amorphous InGaZnO4, O atom (bonded to 1 In, 1 Ga and 1 Zn; 3.12 Å from the defect) at an O vacancy (charge 0; the missing O was bonded to 1 In and 3 Zn; nearest metals Zn at 1.6 Å, In at 1.7 Å, Zn at 1.8 Å, Zn at 2.8 Å and Zn at 3.3 Å) by r2SCAN meta-GGA (remark: not checked against measurements; a learned potential made the glass; includes a lasting rearrangement of the glass; with the core hole its sign may differ) -> O 1s binding energy shift in the initial-state approximation, relative to the O mean in the pristine film -0.20 eV, initial-state O 1s core-level shift (CLS) from the same atom's binding energy in the pristine structure -0.21 eV